Computed values

Compound & Space group & Case & Theory & net spin magnetic moment per cell [μ_B] & Largest on-site spin moment [μ_B] \\
\hline
Na$_{4}$NpO$_{5}$ & I4/m & point defect Cl$_{\mathrm{O}}$ (6-fold site), 1 in 15 & MVS & 4 & 1.731 \\